Simulation summary

A top Ga atom (originally bonded to 5 F) carrying 3 acac (the surface has 3 F fewer) on a-GaF$_{3}$ (surface area of 1.39 nm² per cell) was studied in r2SCAN+rVV10 (remark: a state may be metastable; crowded by its periodic images; one site of one small amorphous model), where its Ga Bader charge equals 2.13 e, its total Bader charge on the ligands equals -1.79 e, its displacement of the Ga atom away from the surface equals 0.59 Å, its shortest gallium–surface bond length equals 1.94 Å and its residual coordination number of the Ga atom to the surface equals 2. Within r2SCAN+rVV10, a top Ga atom (originally bonded to 3 O) carrying 3 Cl (the surface has 3 H on its O atoms) on clean β-Ga$_{2}$O$_{3}$(010) (surface area of 1.37 nm² per cell) (remark: a state may be metastable; the surface is metastable, as it has a lower form) is found to have a Ga Bader charge of 1.80 e, a total Bader charge on the ligands of -1.79 e, a displacement of the Ga atom away from the surface of 1.65 Å, a shortest gallium–surface bond length of 1.86 Å and a residual coordination number of the Ga atom to the surface of 2.